## GaAlP₂(112̄0) surface (space group R3m, No. 160), 5.8 Å thick film
DFT-PBE results
remark: doubtful: it includes the strain energy of another functional's geometry
surface energy σ: 0.91 J/m^2

## WTi2VO8 (space group Cmm2), neutral Ti vacancy (site 1 of 2), 24-atom cell
HSEsol results
net spin magnetisation per cell: 2 Bohr magnetons
largest on-site spin moment: 1.379 Bohr magnetons

## SnSSe (space group Pmn2₁, No. 31), 2D form, N = 2 layers
PBE+D3(BJ) results
avg. NN distance r_NN: 2.627 Å
out-of-plane distance between the outermost atoms: 9.213 Å
average interlayer spacing: 5.970 Å

## RuGe (space group Pm3̄m, No. 221)
PET-OMAD-S (machine-learned potential) results
V/N: 13.5 Å3/atom